Simulation summary

crystal & space group & case & theory & remark & maximum zone-center phonon frequency (no LO-TO splitting) [cm⁻¹] \\
\hline
Co$_5$Rh & #123 & in the RhCu$_5$ lattice & HSE06 hybrid DFT & without LO-TO splitting & 275 \\